Computed values

According to an optimally tuned hybrid (PBE-based, with a spin-orbit correction), ZnRe2O8 [P-3m1, #164] has a computed direct–fundamental bandgap difference (optimally tuned hybrid functional) of 0.04 eV.